Calculated properties

formula & method & calculated VBM–CBM gap [eV] \\
\hline
scheelite-type HfGeO4 & evGW0 & 7.16 \\